amorphous InGaZnO₄ capped with amorphous SiO₂ (model no. 2), O atom (bonded to 1 Al at 1.76 Å and 2 Zn at 1.91 to 1.95 Å; bonded to the added Al; 5.5 Å into the amorphous InGaZnO4 from the other interface) at Al on Ga's site with added H (charge +1; 6.3 Å into the amorphous InGaZnO4 from the interface) in a stack by HSE06 ΔSCF (remark: atoms' shifts narrowly missed their lab check; one small model of the interface; includes a wider rearrangement of the stack) => core-level O 1s binding-energy shift (relative to the same atom without the defect) 0.04 eV
the gas-phase ion-pair formation e⁻ + Co(C2Me2)(CO)2(NO) → Co(CO)2(NO)⁻ + MeC≡CMe⁺ + e⁻, C2Me2: 2-butyne by r²SCAN-D4//ωB97X-D3(BJ) (remark: not checked against measurements) => thermochemical threshold energy at 0 K 8.20 eV
GaP (F-43m) with S on 1.56% of the P sites (3.9×10²⁰ cm⁻³), periodic array of neutral dopants, at the undoped r2SCAN lattice, no spin-orbit coupling by r2SCAN meta-GGA (remark: not checked against measurements) => Fermi level above the conduction band edge (undoped host with as many electrons in rigid bands) 0.141 eV, density of states at the Fermi level (undoped host with as many electrons in rigid bands) 4.3e+21 per eV per cm³
pristine α-quartz SiO₂(0001) reconstructed to close the surface with siloxane bridges, reaction ZrCl4 → ZrCl3* + Cl* (dissociative adsorption), A_cell = 1.44 nm² by r²SCAN+rVV10 => zero-point correction to the activation barrier (from the adsorbed state) -0.03 eV, zero-point correction to the transition-state energy (relative to the separated reactants) -0.02 eV, zero-point correction to the adsorption energy before reaction 0.01 eV
F-covered Si(100)-p(2×1) with all dimers doubly occupied (one F per dimer Si), C atom (in C6H16NSi; bonded to H, N and 2 C; one of 2 alike) of reacted SiH3(NiPr2) (split into C6H16FNSi (with F from the slab, with no bond to the surface) and H (on Si)), surface coverage 0.85 nm⁻² by r²SCAN ΔSCF on r²SCAN+rVV10 geometries (remark: its lab check passed, but had no case like this; other products may be lower) => core-level C 1s binding energy (from the vacuum level of the adsorbate-free surface, calibrated to one measured line) 291.31 eV
the reaction SiH3N(CH3)2* → N(CH3)2* + SiH3* on Ni/Si-terminated NiSi(111) precovered with 1.9 (Cp) per nm², 1.54 nm² cell by RPBE//rev-vdW-DF2 (remark: a lower path, on which other bonds change too, may exist; any barrier to entering the layer is left out) => energy of the transition state relative to the gas-phase reactant 1.04 eV
c-BN, defect pair of Mg incorporated on the B sublattice and Si incorporated on the B sublattice, charge +1, spin 1/2, about Cs symmetry, nucleus: N with 4 B at 1.56 to 1.57 Å, 2.31 Å from the atom with the most spin, mean of 2 alike by DD-PBE0 on HSE06 geometries => isotropic ¹⁴N hyperfine coupling a 5.56 MHz, axial ¹⁴N hyperfine coupling b (A∥ = a + 2b) 4.91 MHz, quadrupole coupling eQVzz/h of ¹⁴N 0.61 MHz, net spin on the atom (in its Voronoi cell) 0.076 electrons
Mo (Im3̄m, No. 229), randomly distributed Hf_Mo substitutional defects, defect-to-lattice-site ratio 12.0:100 by GGA-PBEsol => density 11.2 g/cm³, volume change from the perfect crystal with as many sites (uncertain by 0.5 points or more) 3.2 %
In₂O₃ in the amorphous phase, O atom (bonded to 4 In; 2.96 Å from the defect) at interstitial H (charge -1; as H on metal; nearest metals In at 1.9 Å, In at 2.0 Å, In at 2.8 Å, In at 3.0 Å and In at 3.3 Å) by LAK on r²SCAN geometries (remark: such values missed their lab check; a learned potential made the glass; usually not the lowest form at this charge) => quadrupole coupling C_Q of ¹⁷O 2.66 MHz
the reaction Si2H6* → SiH3SiH2* + H* on Rh(211) precovered with 1.7 hfac per nm², 1.78 nm² cell, hfac: hexafluoroacetylacetonate by harmonic transition-state theory on rev-vdW-DF2 (remark: this method missed its lab check on clean surfaces' barriers; an adsorbed state may be short-lived; only a state on top of the layer, and a chemisorbed one may have been missed; it may split as it lands; the layer has a lower arrangement that the search missed; the search may have missed a lower arrangement of the layer; the saddle is mainly another motion than the bond's breaking) => log10 of the forward rate constant in s⁻¹ (200 °C) 9.4, log10 of the forward rate constant in s⁻¹ (300 °C) 9.6, log10 of the forward rate constant in s⁻¹ (400 °C) 9.8
monoclinic (P21/c) ZrO₂ with Al on 12.5% of the cation sites and compensating vacancies on 3.12% of the O sites, with the dopants clustered on neighbouring sites, fully relaxed Zr₂₈Al₄O₆₂ supercell by DFT-LDA => mean static permittivity (at fixed strain) 18.3, lowest principal static permittivity (at fixed strain) 15.9, middle principal static permittivity (at fixed strain) 18.3, highest principal static permittivity (at fixed strain) 20.8
Ni (Fm3̄m, No. 225), self-supporting film (orientation (100), thickness 0.69 nm), 4 atomic layers thick, [011] transport at 300 K, states projected onto atom-centered spheres by GGA-PBEsol => share of the ballistic conductance (layer 1 from the top) 27.2 %, share of the ballistic conductance (layer 2 from the top) 22.8 %
first intermediate in the aqueous cleavage of the B-N bond of B(NH2)2-NHB(NH2)2 (a cluster model of boron nitride) by OH⁻, 3 further explicit waters, etchant at 1 mol/L, associative path; at this point: adduct by ωB97M-V/SMD//B3LYP-D4 => B-N Wiberg bond order (bond to the leaving group) 0.81, intrinsic atomic orbital charge on the central B 0.75 e, intrinsic atomic orbital charge on the leaving N -0.86 e, B-O Wiberg bond order (new bond) 0.76
amorphous indium gallium zinc oxide with an atomic ratio of In:Ga:Zn = 3:2:1, Zn atom (bonded to 4 O; 2.52 Å from the defect) at interstitial H (charge +1; as a hydroxyl; nearest metals Zn at 2.4 Å, Ga at 2.5 Å, Zn at 2.5 Å, In at 2.9 Å and In at 3.1 Å) by LAK on r²SCAN geometries (remark: such values missed their lab check; a learned potential made the glass) => quadrupole coupling C_Q of ⁶⁷Zn 14.3 MHz
wurtzite AlN (P6₃mc, No. 186), defect pair of Sc incorporated on the Al sublattice and a vacant N site, charge -2, spin 1/2, about C1 symmetry, nucleus: Sc with 3 N at 2.13 to 2.18 Å, part of the defect and with the most spin by HSE06 hybrid DFT (remark: transition-metal guests' couplings missed their lab check; the orbital term is left out, and may be large) => isotropic ⁴⁵Sc hyperfine coupling a 30.5 MHz, axial ⁴⁵Sc hyperfine coupling b (A∥ = a + 2b) 29.5 MHz
SiGe (space group F-43m) doped with Mg to 1.5×10²¹ cm⁻³ (6.25% substitution of Ge), ordered alloy phase, periodic dopants in the neutral charge state, undoped r2SCAN lattice vectors, spin-orbit effects omitted by r2SCAN meta-GGA (remark: not checked against measurements) => Fermi level below the valence band edge (undoped host with as many holes in jellium) 0.668 eV